Calculated properties

## NiSi in Pnma, orthorhombic, aluminum impurity atoms dissolved, rich limits set by the pure elements or spontaneous vacancies, ignoring other compounds
r2SCAN results
remark: not checked against measurements
equilibrium interstitial diffusion activation energy Q in the Ni-rich limit, measured from its lowest-energy site: 4.88 eV
equilibrium interstitial diffusion activation energy Q in the Si-rich limit, measured from its lowest-energy site: 3.93 eV